Calculated properties

Crystal, Symmetry, System, experiment, Theory, Remark, Result
orthorhombic HgCl₂ (mercuric chloride), Pnma, -, formation enthalpy = -224.3 kJ/mol (orthorhombic), rev-vdW-DF2, -, formation enthalpy -0.73 eV/atom
tetragonal Co₂ZnSi, P4/mmm, -, -, GGA-PBEsol, -, bulk elastic modulus 207 GPa
monoclinic Y₃BiS₆, P2₁/m, temperature: 300, -, HSE06, -, "lattice contribution to the thermal conductivity at room temperature, maximum over all directions (Boltzmann transport, HSE06) 2.78 W/m·K; isotopically pure mean κL at room temperature (HSE06, BTE) 1.82 W/m·K; relative contribution of four-phonon processes to the scattering of heat-carrying modes at room temperature, from the Boltzmann transport equation with HSE06 7.8 %; phonon mean free path at which the normalized cumulative κL reaches 0.5 (BTE with HSE06, T = 300 K) 9.2 nm; κL along a at room temperature (HSE06, BTE) 1.31 W/m·K; HSE06-BTE κl ∥ b at room temperature 2.78 W/m·K"
monoclinic Cu₂TeSe₃, Cc, -, -, r²SCAN+rVV10, -, bulk elastic modulus 47 GPa
cubic MgMo₂O₄, Fd3̄m, -, -, r²SCAN+U, -, pressure coefficient dν/dP of the highest optical mode at Γ 6.08 cm⁻¹ per GPa; mode Grüneisen parameter γi for the highest zone-centre optical mode 1.55; dω/dP of the highest Raman-active mode 6.08 cm⁻¹ per GPa; min. mode Gruneisen parameter at Γ (wavenumbers over 50 cm⁻¹) -0.84; bulk modulus B under hydrostatic conditions 158 GPa; maximum phonon frequency ω_max at the Gamma point (no NAC) 616 cm-1
monoclinic Na₂Er₂B₂SeO₁₀, P2₁/c, (100) slab, -, r²SCAN, -, surface energy 0.99 J m-2
orthorhombic Ti₃CAs, Cmcm, spin-orbit: if heavy, -, r²SCAN, -, "ρel-ph (T = 300 K, lowest-resistivity direction) 20.87 μΩ·cm; resistivity anisotropy ρ_max/ρ_min 2.72; phonon-limited resistivity at 77 K from the Ziman formula (r2SCAN, including any spin-orbit correction) 2.63 μΩ·cm; d ln ρe-ph/dT at room temperature (r2SCAN, SOC-corrected where applicable) 0.425 % per K; electron Drude lifetime τD at room temperature from r2SCAN, with spin–orbit correction if any 15.3 fs; bare plasma frequency from the r2SCAN functional, after any correction for spin-orbit effects 3.07 eV"
stannite-type CFTSe, -, -, -, Boltzmann equation in r²SCAN, without scattering by spins, "κL,max/κL,min (r2SCAN, 300 K) 1.07; lattice thermal conductivity along the least conductive direction at room temperature (r2SCAN) 6.22 W/m·K; average lattice thermal conductivity at room temperature from the Boltzmann transport equation with r2SCAN 6.52 W/m·K"
tetragonal Cd₄TeSe₃, I4̄2m, (001) slab, -, r²SCAN+rVV10, -, surface energy 0.53 J m-2
AgScSeS, P3m1, -, -, r²SCAN, -, shear modulus of elasticity 19 GPa; tensile modulus 52 GPa
tetragonal AgCuZnSnSe₄, I4̄, -, -, r²SCAN+rVV10, -, r2SCAN Boltzmann-transport lattice thermal conductivity κl along the best-conducting direction at room temperature 1.90 W/m·K
orthorhombic ZnCrO₄ (zinc chromate), Cmcm, -, -, "HSE06, on the structure from r²SCAN, of the electrons alone, at long wavelengths", -, optical birefringence from the HSE06 hybrid functional 0.167; n_HSE06 2.005
orthorhombic CsDyBeTe₃, Cmcm, (010) slab, -, r²SCAN+rVV10, -, surface energy 0.30 J m-2
tetragonal Ce₂MgCu₂, P4/mbm, -, -, r²SCAN, -, volume per atom 23.4 A^3/atom
monoclinic MgZn₂(AsO₄)₂, P2₁/c, -, -, Boltzmann equation in r²SCAN, -, "wave-like tunneling fraction of the lattice thermal conductivity at room temperature from the Boltzmann transport equation with r2SCAN 18.51 %; lattice thermal conductivity anisotropy ratio κ_max/κ_min at room temperature (BTE, r2SCAN) 1.53; smallest principal value of the lattice thermal conductivity tensor at room temperature from the Boltzmann transport equation with r²SCAN 1.75 W/m·K; average phonon broadening relative to mode frequency at room temperature from the BTE with the r2SCAN functional 3.34 %; average κL (r2SCAN, 300 K) 2.14 W/m·K"
cubic AgCdSb, F4̄3m, -, -, r²SCAN+rVV10, -, magnetization M 0.00 μB per atom
Bi2Se2S, R-3m, -, -, "AMSET without the carriers' screening of phonons (r²SCAN's bands fitted to HSE06's, with spin-orbit coupling)", -, "relative contribution of polar optical phonons to hole scattering in the pure crystal at 600 K 96 %; p-type power factor anisotropy at 600 K (AMSET, best-axis peak over worst-axis value at the same doping) 1.1; doping-optimised p-type AMSET power factor along the most favourable axis at 600 K 10.6 μW/(cm K²); σ (p = 10¹⁹ cm⁻³, 600 K, AMSET) 44 S/cm; hole mobility at p = 10¹⁹ cm⁻³ and 600 K (AMSET) 27 cm² V⁻¹ s⁻¹"
rhombohedral Al₃VO₆, R3, -, -, r²SCAN+U, -, crystallographic density Dx 4.23 g cm⁻³; ΔE vs. competing phases 31 meV atom⁻¹
hexagonal Ag₃Hg, P6₃/mmc, -, -, r²SCAN with the coupling to phonons, -, electronic heat capacity coefficient γel (r2SCAN functional) 3.15 mJ/(mol K²)
MgZn3O4, Cm, -, -, r²SCAN, -, εs 8.1
Nd2MgNiO6, R-3, -, -, r²SCAN+U, 4f moments left out, magnetization M 0.00 μB per atom
2H delafossite YCuO₂, -, -, -, "r²SCANh, of the electrons alone, at long wavelengths", -, birefringence Δn 0.153; RI 2.076
tetragonal Li₂SrGeS₄, I4̄2m, -, -, Boltzmann equation in r²SCAN, -, "wave-like tunneling fraction of the lattice thermal conductivity at room temperature from the Boltzmann transport equation with r2SCAN 4.58 %; lattice thermal conductivity anisotropy ratio κ_max/κ_min at room temperature (BTE, r2SCAN) 1.26; lattice thermal conductivity along the least conductive direction at room temperature (r2SCAN) 2.83 W/m·K; average phonon broadening relative to mode frequency at room temperature from the BTE with the r2SCAN functional 2.10 %; average lattice thermal conductivity at room temperature from the Boltzmann transport equation with r2SCAN 3.32 W/m·K"
NaScSi₂O₆ pyroxene, -, -, -, HSE06, -, "κL along a at room temperature (HSE06, BTE) 3.71 W/m·K; HSE06-BTE κl ∥ b at room temperature 3.53 W/m·K; component of the lattice thermal conductivity tensor along c at room temperature (DFT-HSE06, BTE) 6.41 W/m·K; phonon mean free path at which the normalized cumulative κL reaches 0.5 (BTE with HSE06, T = 300 K) 9.3 nm; isotopically pure mean κL at room temperature (HSE06, BTE) 4.54 W/m·K; relative contribution of four-phonon processes to the scattering of heat-carrying modes at room temperature, from the Boltzmann transport equation with HSE06 14.0 %"